First-principles data

When the (110) surface of ScInN2 (P4/mmm) (9.1 Å film) is calculated with DFT-PBE, the conduction band minimum below the vacuum level is 3.7 eV.
When a (100) film of Fe2Ni3 (about 7 Å thick ({211} on the underlying cubic axes)) is calculated with DFT-PBE, the work function is 4.3 eV.
We ran DFT-PBEsol on Al4ZnMgO8 (F-43m) and found that its G_H is 101.5 GPa, its polycrystalline Young's modulus (Hill) is 259.9 GPa, its elastic stiffness constant C11 is 280.1 GPa and its elastic stiffness constant C12 is 155.4 GPa.
When a 2D form of Sb2SeTe2 (R3m) (1 layer thick) is calculated with r2SCAN+D3(BJ) (remark: doubtful), the valence band maximum below the vacuum level is 5.0 eV.
We ran r2SCAN+D3(BJ) on Si4C2SnGe (I-4) and found that its G_H is 92.32 GPa, its polycrystalline Young's modulus (Hill) is 222.6 GPa, its highest zone-center phonon frequency of the computed cell is 689.4 cm-1, its ΔE_mix vs. I-42d Si2CGe and I-42d Si2CSn is 29.27 meV atom⁻¹, its Poisson's ratio from the Hill-averaged bulk and shear moduli is 0.206 and its longitudinal acoustic velocity (polycrystalline average) is 7.603 km/s.
We ran DFT-PBEsol on Fe6Mn (C2/m) and found that its net magnetic moment μ is 2.0 μB/atom.
When a neutral aluminum vacancy in AlInSb2 (P-4m2) (32-atom simulation cell, with respect to the elemental phases) is calculated with DFT-PBE, the formation energy E_f is 2.4 eV.
When a sheet of monoclinic GeAs (C2/m) (1 layer) is calculated with DFT (LDA), the electron effective mass m* is 0.15 m_0.
We ran RPBE+D3 on the (110) surface of 3C-SiC (F-43m) (10.9 Å film, hydrogen-capped) and found that its calculated minimum vertical band gap is 1.917 eV. Experiment gives bulk SiC (3C, F-43m) a smallest direct gap of 6.0 eV (298 K).
When ZnSiN2(11-20) surface (R3m) (thickness t = 4.6 Å) is calculated with optB88-vdW, the conduction band minimum below the vacuum level is 4.7 eV.
When strontium on the potassium site in NbTaLiKO6 (R3) (sublattice concentration 1/4) is calculated with DFT-r2SCAN (remark: doubtful), the energy of substitution is -1.9 eV.
We ran DFT-PBEsol on the (001) surface of CrSi (P213) (6.8 Å film) (remark: doubtful) and found that its specific surface energy is 2.5 J/m2.
When a neutral Cl interstitial in CsICl2 (R-3m) (32-atom cell) is calculated with HSE06@PBE, the calculated ε(lowest unoccupied) − ε(highest occupied) is 1.341 eV, the net spin magnetisation per cell is 1 μ_B and the largest atomic spin magnetic moment is 0.194 μ_B.
When Zn substituting for Sn in delta-AuSn (P63/mmc) (1 in 16) is calculated with BLYP (remark: doubtful: it includes the strain energy of another functional's geometry), the energy of substitution is 0.1 eV.
We ran CHGNet 0.3.0 (machine-learned potential) on B20 NiSi(001) surface (thickness t = 9.0 Å) and found that its specific surface energy is 0.6 J/m2.
When nickel on the silver site (site 2 of 3) in Ag2LiBr3 (P2/m) (sublattice concentration 1/8) is calculated with HSE03, the net spin magnetisation per cell is 1 μ_B and the largest atomic spin magnetic moment is 0.922 μ_B.
We ran DFT-PBE on Mg3P2(11-20) surface (P-3m1) (thickness t = 8.3 Å) and found that its calculated E_gap is 0.9 eV. Measurements on bulk Mg3P2 (Ia-3) find a band gap of 1.6 eV (approximate value).
We ran rVV10 on arsenic on the tellurium site (site 1 of 3) in W2SeTe3 (P3m1) (8.33% As doping) and found that its lattice parameter a is 3.532 Å, its lattice constant c is 13.92 Å, its ⟨d⟩ from the doped site to its 3 NNs is 2.574 Å and its volume change per atom is -1.355 %.
We ran DFT-PBE on MgGaInO4 (R3m) and found that its calculated E_gap is 1.9 eV.
We ran DFT-PBEsol on Ta3Nb2VN6 (P321) and found that its theoretical density is 10.90 g/cm³, its average nearest-neighbour interatomic distance is 2.033 Å, its lattice parameter a is 5.141 Å, its lattice constant c is 5.749 Å, its avg. distance from Nb to its 3 NNs is 2.148 Å and its avg. distance from V to its 3 NNs is 1.939 Å.
We ran DFT (LDA) on Fe substituting for Ni in VNiSi (F-43m) (25% Fe) and found that its net spin magnetisation per cell is 1.436 μ_B and its largest atomic spin magnetic moment is 0.388 μ_B.
When rutile TiO2(100) surface (thickness t = 4.6 Å) is calculated with DFT (LDA), the specific surface energy is 1.1 J/m2. Experiment gives TiO2 (rutile, P42/mnm) a mean surface energy of 2.2 J/m² (surface enthalpy).
When AlAgTe2(11-20) surface (P3m1) (thickness t = 4.4 Å) is calculated with DFT-PBEsol, the conduction band minimum below the vacuum level is 3.3 eV.
We ran r2SCAN+rVV10 on a sheet of In2SeS (R3m) (2 layers) and found that its calculated E_gap is 1.6 eV.
When Ga3As2Sb(100) surface (I-4m2) (thickness t = 8.2 Å) is calculated with DFT-PBE, the calculated minimum vertical band gap is 0.740 eV.
We ran DFT-r2SCAN on Ti2Zr(11-20) surface (P-6m2) (thickness t = 7.0 Å) and found that its calculated E_gap is 0.0 eV.
When the (100) surface of Cd2ZnS2Se (I-4m2) (8.1 Å film) is calculated with DFT-PBEsol, the average nearest-neighbour interatomic distance is 2.409 Å, the slab thickness d between the centres of the outermost atoms is 6.693 Å and the shortest interatomic distance is 2.279 Å.
We ran PBE+D3(BJ) on a neutral lanthanum vacancy in LaOI (P4/nmm) (simulation box of 24 atoms) and found that its average outward relaxation of the first-neighbor shell around the defect is 0.281 Å and its maximum atomic displacement in the host lattice is 0.284 Å.
When ZrHfBa2O6 (P4/mmm) is calculated with r2SCAN+rVV10 (remark: doubtful: it includes the strain energy of another functional's geometry), the E_f is -3.7 eV atom⁻¹.
When titanium on the scandium site in cubic ScN (12.5% Ti doping) is calculated with DFT-PBE, the lattice parameter a is 4.476 Å, the ⟨d⟩ from the doped site to its 6 NNs is 2.184 Å and the volume change per atom is -2.747 %.
We ran PBE+D3(BJ) on Se (P3121) and found that its lattice parameter a is 4.068 Å and its lattice constant c is 5.130 Å. Measurements on it find a = 4.36 Å (γ, hexagonal).
We ran DFT-PBE on copper on the zinc site in ZnPdSrSi2 (I-4m2) (sublattice concentration 1/5) and found that its lattice parameter a is 4.278 Å, its lattice constant c is 10.22 Å, its ⟨d⟩ from the doped site to its 4 NNs is 2.455 Å and its volume change per atom is -0.587 %.